Simulation summary

When TiCl₄ adsorbed on a clean amorphous HfO₂ surface (intact molecule, surface coverage 0.84 nm^-2) is calculated with r2SCAN+rVV10 (remark: partly dissociated, with a bond stretched by over 18%; one small patch, and a learned potential made the glass), the net Bader charge on the adsorbate is -0.25 e and the vacuum level shift on adsorption is 0.97 eV. We ran r2SCAN+rVV10 on C₂H₆ adsorbate on a hydroxylated monoclinic ZrO₂(1̄11) surface with a bridging OH coverage of 4.5 per nm² (intact molecule, surface coverage 0.75 nm^-2) and found that its net Bader charge on the adsorbate is -0.01 e and its vacuum level shift on adsorption is -0.12 eV. When trisilylamine adsorbed on hydroxylated α-Al2O3(0001), with 15.3 bridging OH per nm² (intact molecule, surface coverage 0.73 nm^-2) is calculated with r2SCAN+rVV10, the net Bader charge on the adsorbate is 0.03 e and the vacuum level shift on adsorption is 0.09 eV. We ran rev-vdW-DF2 on surface-bound SiCl₂I on silicon-terminated tetragonal MoSi₂(112) (remark: some starts fell apart, so it may be short-lived) and found that its net Bader charge on the adsorbate is -0.29 e, its work function change on adsorption (one adsorbate per 1.24 nm²) is 0.39 eV and its highest harmonic wavenumber of the adsorbate is 528 cm-1.